With MACE-MPA-0 (machine-learned potential), we obtain for Co<sub>4</sub>PdPt in Cm a lowest optical phonon frequency at Γ (imaginary shown as negative) of 96.95 cm^-1.
With DD-r2SCANH, we obtain for ordered Mg<sub>0.5</sub>Cd<sub>0.5</sub>S<sub>0.5</sub>Se<sub>0.5</sub> in R3m ([0001] axis strained uniaxially by +0.75%) a calculated band gap E<sub>g</sub> of 2.86 eV.
Calculations on SnSiCo<sub>6</sub>Ge<sub>4</sub> in P6/mmm with mBEEF (remark: doubtful) yield a density of states within about 0.4 eV of the Fermi energy of 0.363 states/eV per atom.
Calculations on Na<sub>2</sub>ScH<sub>5</sub> in P4/mmm with hybrid DFT (HSE06) yield a ρ of 1.239 g/cm³, a mean nearest-neighbour distance of 2.142 Å, a lattice constant a of 5.876 Å, a c lattice constant of 3.725 Å and a ⟨d<sub>NN</sub>⟩ (Sc site, 6-fold coordination) of 1.925 Å.
Calculations on TaNb<sub>2</sub>CN<sub>2</sub> in P3m1 (keeping the TaW<sub>2</sub>CN<sub>2</sub> lattice) with MS2 yield a density of states within about 0.2 eV of the Fermi energy of 0.375 states/eV per atom.
Calculations on YRh<sub>2</sub>GaGe in P4/nmm with MACE-MPA-0 (machine-learned potential) yield an enthalpy of formation of -0.88 eV atom⁻¹.
With hybrid DFT (HSE06), we obtain for B<sub>2</sub>PSb in I-42d a ρ of 5.054 g/cm³, a mean nearest-neighbour distance of 2.042 Å, a lattice constant a of 4.879 Å, a c lattice constant of 9.625 Å and a ⟨d<sub>NN</sub>⟩ (Sb site, 4-fold coordination) of 2.253 Å.
Calculations on Zr<sub>3</sub>HfCN<sub>3</sub> in P4/mmm with DFT (r2SCAN) yield a lattice constant a of 4.603 Å, a c lattice constant of 4.597 Å, a ρ of 8.631 g/cm³ and a mean nearest-neighbour distance of 2.299 Å.